First-principles data

* bare a-Al<sub>2</sub>O<sub>3</sub>, inhibitor layer of (dimethylamino)trimethylsilane (bound by SiMe3(NMe2) → SiC4H12N* + CH3*), 1.11 nm² periodic slab model: HSE06-D3(BJ)//r²SCAN+rVV10 (remark: r2SCAN+rVV10 missed its lab check on layers' densities and losses; one more molecule would fit; one patch of a glass that a learned potential made) saturation coverage θ<sub>sat</sub> (filled until no sites remain or further molecules gain over 0.9 eV less than the first) 0.9 molecules per nm²
* bare Mo(110), inhibitor layer of tris(dimethylamino)(methyl)silane (bound by SiMe(NMe2)3 → SiC5H15N2* + C2H6N*), 1.54 nm² cell: optB88-vdW//r²SCAN+rVV10 (remark: r2SCAN+rVV10 missed its lab check on layers' densities and losses) saturation coverage θ<sub>sat</sub> (filled until no sites remain or further molecules gain over 1.7 eV less than the first) 1.3 molecules per nm²
* wurtzite CoO(0001) with 5.7 bridging OH per nm² (a model of native cobalt oxide), inhibitor layer of acetic acid (bound by AcOH + OH* → C2H3O2* + H2O), 1.40 nm² periodic slab model: optB88-vdW//r²SCAN+rVV10 (remark: r2SCAN+rVV10 missed its lab check on layers' densities and losses; this method nearly closes the oxide's gap) saturation coverage θ<sub>sat</sub> (filled until no sites remain or further molecules gain over 1.0 eV less than the first) 5.7 molecules per nm²
* amorphous HfO<sub>2</sub> surface bearing 6.7 OH groups per nm², inhibitor layer of methanethiol (bound by MeSH + OH* → CH3S* + H2O), 1.19 nm² periodic slab model: r²SCAN+rVV10 (remark: this method missed its lab check on layers' densities and losses; one patch of a glass that a learned potential made) saturation coverage θ<sub>sat</sub> (filled until no sites remain or further molecules gain over 0.5 eV less than the first) 3.3 molecules per nm²
* bare W(110) surface, inhibitor layer of hexanethiol (bound by HexSH → C6H13S* + ½ H2), 1.48 nm² periodic slab model: RPBE//r²SCAN+rVV10 (remark: r2SCAN+rVV10 missed its lab check on layers' densities and losses) saturation coverage θ<sub>sat</sub> (filled until no sites remain or further molecules gain over 2.0 eV less than the first) 6.1 molecules per nm²
* pristine TiN(100), inhibitor layer of diethyl sulfide (bound by Et2S → C2H5S* + C2H5*), 1.78 nm² periodic slab model: RPBE//r²SCAN+rVV10 (remark: r2SCAN+rVV10 missed its lab check on layers' densities and losses) saturation coverage θ<sub>sat</sub> (filled until no sites remain or further molecules gain over 0.5 eV less than the first) 1.7 molecules per nm²
* bare Cu(111) surface, inhibitor layer of (dimethylamino)trimethylsilane (bound by SiMe3(NMe2) → SiC5H14N* + ½ H2), 1.48 nm² periodic slab model: rev-vdW-DF2//r²SCAN+rVV10 (remark: r2SCAN+rVV10 missed its lab check on layers' densities and losses; the full layer is unfavourable at 200 °C and 100 Pa; the full layer's count is a toss-up; this layer may not form) saturation coverage θ<sub>sat</sub> (filled until no sites remain or further molecules gain over 0.5 eV less than the first) 2.7 molecules per nm²
* amorphous SiO<sub>2</sub> surface bearing 4.1 OH groups per nm², inhibitor layer of phenylphosphonic acid (bound by PhPO3H2 + OH* → PC6H6O3* + H2O), 1.45 nm² periodic slab model: r²SCAN+rVV10 (remark: this method missed its lab check on layers' densities and losses; one patch of a glass that a learned potential made; the slab has a lower form) saturation coverage θ<sub>sat</sub> (filled until no sites remain or further molecules gain over 0.8 eV less than the first) 3.4 molecules per nm²
* a-Si<sub>3</sub>N<sub>4</sub> slab terminated by NH<sub>2</sub> (4.3 nm⁻²) and NH (4.3 nm⁻²), inhibitor layer of iodoethane (bound by EtI + H* → C2H5* + HI), 1.16 nm² periodic slab model: r²SCAN+rVV10 (remark: this method missed its lab check on layers' densities and losses; one patch of a glass that a learned potential made; the full layer is unfavourable at 200 °C and 100 Pa; the slab has a lower form; this layer may not form) saturation coverage θ<sub>sat</sub> (filled until no sites remain or further molecules gain over 0.5 eV less than the first) 5.2 molecules per nm²
* disordered RuO<sub>2</sub>/Ru(0001) with 3.8 OH nm⁻², a stand-in for ruthenium's native oxide, inhibitor layer of acetic acid (bound by AcOH + OH* → C2H3O2* + H2O), 1.57 nm² periodic slab model: RPBE//r²SCAN+rVV10 (remark: r2SCAN+rVV10 missed its lab check on layers' densities and losses; its electronic state is in doubt; one patch of a glass that a learned potential made; sensitive to the site) saturation coverage θ<sub>sat</sub> (filled until no sites remain or further molecules gain over 1.6 eV less than the first) 3.8 molecules per nm²
* amorphous TiO<sub>2</sub> surface bearing 4.1 OH groups per nm², inhibitor layer of pyridine (bound by pyridine + H* → C5H6N*), 1.46 nm² periodic slab model: rev-vdW-DF2//r²SCAN+rVV10 (remark: r2SCAN+rVV10 missed its lab check on layers' densities and losses; one more molecule would fit; one patch of a glass that a learned potential made) saturation coverage θ<sub>sat</sub> (filled until no sites remain or further molecules gain over 0.5 eV less than the first) 1.4 molecules per nm²
* bare Ru(0001) surface, inhibitor layer of butanal (bound by butanal → C4H7O* + ½ H2), 1.57 nm² periodic slab model: RPBE//r²SCAN+rVV10 (remark: r2SCAN+rVV10 missed its lab check on layers' densities and losses) saturation coverage θ<sub>sat</sub> (filled until no sites remain or further molecules gain over 1.3 eV less than the first) 4.4 molecules per nm²
* amorphous MoO3 with 4.1 OH per nm² (a model of molybdenum's native oxide), inhibitor layer of acetic acid (bound by AcOH + OH* → C2H3O2* + H2O), 1.46 nm² cell: ωB97M-V//r²SCAN+rVV10 (remark: r2SCAN+rVV10 missed its lab check on layers' densities and losses; one patch of a glass that a learned potential made; the full layer is unfavourable at 200 °C and 100 Pa) saturation coverage θ<sub>sat</sub> (filled until no sites remain or further molecules gain over 0.6 eV less than the first) 4.1 molecules per nm²
* H/Ge(100)-(2×1) at one H per dimer atom, inhibitor layer of (dimethylamino)trimethylsilane (bound by SiMe3(NMe2) + H* → SiC3H9* + C2H7N), 1.28 nm² periodic slab model: ωB97M-V//r²SCAN+rVV10 (remark: r2SCAN+rVV10 missed its lab check on layers' densities and losses; the full layer is unfavourable at 200 °C and 100 Pa; this layer may not form) saturation coverage θ<sub>sat</sub> (filled until no sites remain or further molecules gain over 0.5 eV less than the first) 3.1 molecules per nm²
* bare C54 TiSi<sub>2</sub>(001) surface, inhibitor layer of acetylacetone (enol) (bound by Hacac → C5H7O2* + H*), 1.57 nm² periodic slab model: RPBE//r²SCAN+rVV10 (remark: r2SCAN+rVV10 missed its lab check on layers' densities and losses; the slab has a lower form) saturation coverage θ<sub>sat</sub> (filled until no sites remain or further molecules gain over 1.7 eV less than the first) 2.6 molecules per nm²
* Si(100)(2×1) saturated with one NH<sub>2</sub>/H pair per dimer (all NH<sub>2</sub> on one side of the row), inhibitor layer of aniline (bound by aniline → C6H6N* + H*, opening a bond of the surface), 1.18 nm² periodic slab model: ωB97M-V//r²SCAN+rVV10 (remark: r2SCAN+rVV10 missed its lab check on layers' densities and losses; this layer may not form) saturation coverage θ<sub>sat</sub> (filled until no sites remain or further molecules gain over 0.5 eV less than the first) 2.5 molecules per nm²
* amorphous Ta<sub>2</sub>O<sub>5</sub> surface bearing 4.7 OH groups per nm², inhibitor layer of acetylacetone (enol) (bound by Hacac + OH* → C5H7O2* + H2O), 1.27 nm² periodic slab model: r²SCAN+rVV10 (remark: this method missed its lab check on layers' densities and losses; one patch of a glass that a learned potential made; the slab has a lower form) saturation coverage θ<sub>sat</sub> (filled until no sites remain or further molecules gain over 1.0 eV less than the first) 3.1 molecules per nm²
* bare NiSi(010) surface, indexed in Pnma with b as the shortest axis, inhibitor layer of butanethiol (bound by BuSH → C4H9S* + H*), 1.13 nm² periodic slab model: optB88-vdW//r²SCAN+rVV10 (remark: r2SCAN+rVV10 missed its lab check on layers' densities and losses; the slab has a lower form) saturation coverage θ<sub>sat</sub> (filled until no sites remain or further molecules gain over 1.6 eV less than the first) 4.4 molecules per nm²
* bare Pt(111), inhibitor layer of acetylacetone (enol) (bound by Hacac → C5H7O2* + ½ H2), 1.67 nm² cell: optB88-vdW//r²SCAN+rVV10 (remark: r2SCAN+rVV10 missed its lab check on layers' densities and losses; the first product reacted further) saturation coverage θ<sub>sat</sub> (filled until no sites remain or further molecules gain over 0.9 eV less than the first) 3.0 molecules per nm²
* bare TiC(100), inhibitor layer of butanethiol (bound by BuSH → C4H9S* + H*), 1.21 nm² cell: rev-vdW-DF2//r²SCAN+rVV10 (remark: r2SCAN+rVV10 missed its lab check on layers' densities and losses) saturation coverage θ<sub>sat</sub> (filled until no sites remain or further molecules gain over 0.5 eV less than the first) 2.5 molecules per nm²